First-principles data

Within r2SCAN+D3(BJ), an ultrathin sheet of ZrSSe in P3m1 (2L) is found to have an electron effective mass of 0.48 m_e.
Within DFT (LDA), ordered GeS₀.₅Se₀.₅ in P2₁/m is found to have an electron effective mass of 0.19 m_e.
In4TeSe2S in Cm was studied in PBE+D3(BJ), where its electron effective mass equals 0.08 m_e.
An ultrathin sheet of ordered Hf₀.₈Zr₀.₂Se₂ in C2/m (2L) was studied in DFT (LDA) (remark: doubtful), where its electron effective mass equals 0.33 m_e.
Within r2SCAN+D3(BJ)-ATM, an ultrathin sheet of beta-GaS (number of layers: 1) is found to have an electron effective mass of 0.51 m_e.
ordered GeTe₀.₂₅Se₀.₇₅ in R3m was studied in SCAN, where its electron effective mass equals 0.27 m_e.
Sc3In2GaN6 in C2 was studied in DFT-PBE (remark: doubtful), where its electron effective mass equals 0.22 m_e.
Within DFT-PBEsol, ScAlO₃ in R32 (remark: doubtful) is found to have an electron effective mass of 1.81 m_e.
Within PBE+D3(BJ), In4Se3S in Pm is found to have an electron effective mass of 0.08 m_e.
Within TPSS, Ba2WTeO8 in I-4 is found to have an electron effective mass of 0.98 m_e.
Bi₂SSeTe in R3m was studied in RPBE+D3, where its electron effective mass equals 0.14 m_e.
Cs₃RbGa₄S₈ in C2 was studied in PBE+D3, where its electron effective mass equals 0.32 m_e.
Within GLLB-SC, Sn₂Ge₂SSe₃ in Pm is found to have an electron effective mass of 0.32 m_e.
Within DFT (LDA), InGa2AlP4 in Amm2 is found to have an electron effective mass of 0.24 m_e.
Within DFT-r2SCAN, Al3PAs2 in I-4m2 (remark: doubtful) is found to have an electron effective mass of 0.32 m_e.
Mg4SnSiO8 in F-43m was studied in DFT-PBEsol, where its electron effective mass equals 0.33 m_e.
Sr₄Ca₄SnGe₃ in Pm was studied in vdW-DF-C09, where its electron effective mass equals 0.19 m_e.
Within DFT (LDA), AlInGa₄N₆ in Cm is found to have an electron effective mass of 0.17 m_e.
Within DFT (LDA), Cs₈Mg₄SbAs₃I₄ in P1 is found to have an electron effective mass of 0.21 m_e.
Within DFT-r2SCAN, Pb₂HfTiO₆ in I4/m (remark: doubtful) is found to have an electron effective mass of 0.92 m_e.
WMoSe3Te in Pmn21 was studied in r2SCAN+rVV10 (remark: doubtful), where its electron effective mass equals 0.46 m_e.
An ultrathin sheet of MoSeS in C2/m (number of layers: 1) was studied in optB86b-vdW, where its electron effective mass equals 0.52 m_e.
LuTaO₄ in P2/c was studied in DFT-PBEsol (remark: doubtful), where its electron effective mass equals 1.59 m_e.
Within DFT (LDA), SnGeBi₄Te₈ in Cm (remark: doubtful: the gap is so narrow that the bands may be inverted) is found to have an electron effective mass of 0.09 m_e.